Calculated properties

Q: What does r2SCAN+rVV10 give for BaSe2 in C2/c?
A: The upper limit of the phonon spectrum is 253 1/cm, the average phonon frequency is 107 1/cm, the θ_D (from mean phonon frequency) is 206 K, the width of the largest phonon bandgap is 76 1/cm, the ZPE is 20.0 meV per atom and the constant-volume specific heat capacity at 298 K is 0.246 J g⁻¹ K⁻¹.

Q: What does HSE06 + SOC give for electrons in the conduction band of calcium zinc phosphide CaZn2P2 in P-3m1?
A: The Seebeck coefficient (1e+18 cm⁻³ doping, 900 K) is -665 uV/K, the Seebeck coefficient (1e+19 cm⁻³ doping, 900 K) is -467 uV/K, the Seebeck coefficient (1e+20 cm⁻³ doping, 900 K) is -273 uV/K and the Seebeck coefficient (1e+21 cm⁻³ doping, 900 K) is -108 uV/K.

Task: estimate the r2SCAN+rVV10 result for TmAgTe2 in P-421m.
Answer: average on-site force constant of Ag 38 N/m, average on-site force constant of Tm 97 N/m and average on-site force constant of Te 98 N/m

Task: estimate the r2SCAN+rVV10 result for Sr6Te3SeS2 in C2/m.
Answer: Sr root mean square displacement (1D RMSD) at 298 K 0.102 Å, Te root mean square displacement (1D RMSD) at 298 K 0.099 Å, Se root mean square displacement (1D RMSD) at 298 K 0.099 Å and S root mean square displacement (1D RMSD) at 298 K 0.102 Å